DFT results

Within TASK, an O vacancy near the interface of monoclinic HfO₂(001) on amorphous SiO₂ (defect depth 1.5 Å from interface 1, host m-HfO₂) (remark: one site in one model; a metastable level in HSE06; the defect moves or rebonds away from this site; its rebonding leaves an atom further out short of a bond; the same calculation in HSE06 missed its lab check) is found to have a defect level (+1/0) measured from the valence band edge of monoclinic HfO₂ of 3.13 eV and a defect level (0/-1) measured from the valence band edge of monoclinic HfO₂ of 5.09 eV.